[PBE0-D3(BJ)] gaseous [GaCl2(SMe)]2: Ga-Cl bond length (central atom to ligand) = 2.139 Å, Ga-S bond length (central atom to ligand) = 2.348 Å, q_IAO of the central Ga = 0.61 e, Bader partial charge on the Ga centre = 1.51 e, distance between the two central atoms = 3.147 Å
[LAK on r2SCAN geometries] non-crystalline In2O3, In atom (bonded to 6 O; 3.67 Å from the defect) at interstitial H (charge -1; as a hydroxyl; nearest metals In at 2.6 Å, In at 2.7 Å, In at 2.8 Å, In at 2.9 Å and In at 3.0 Å) (remark: such values missed their lab check, which had only other elements; a learned potential made the glass; metals trap two of the electrons, and in HSE06 such forms are almost never as stable as charge +1; includes a lasting rearrangement of the glass; the sign means little, as η is near 1): ¹¹⁵In C_Q = -95 MHz
[transition-state theory on rev-vdW-DF2//r2SCAN+rVV10] Co (0001), bare, reaction Ru(tmm)(CO)3 → C7H5O3Ru* + H* (by C-H scission; Ru(tmm)(CO)3 = tricarbonyl(trimethylenemethane)ruthenium) at a full inhibitor layer of aniline (bound by aniline → C6H6N* + ½ H2; 2.0 per nm²), less one molecule per cell,, 1.47 nm² supercell, gas pressure 10 Pa (remark: not checked against measurements; from a constrained structure, not a true saddle; other bonds change too; the inhibitors move aside, over an unknown barrier; the top may be a constrained point on the way into the layer; with estimated vibrations): log10 k_fwd (k_fwd in s⁻¹, adsorbed reactant) at 250 °C = 4.2
[DD-r2SCAN + one-dimensional multiphonon theory with HSE06 coupling] m-HfO2, F_{i}–H_{i}, spin magnetic moments of 0 and 1 μB in charge states 0 and -1, respectively (remark: one charge is never the lowest (negative U); from an extrapolated curve; such values missed their lab check badly, and real capture can be far faster): electron trapping cross-section at 300 K, direct multiphonon mechanism, trap charge 0 before capture = 1.2e-14 cm²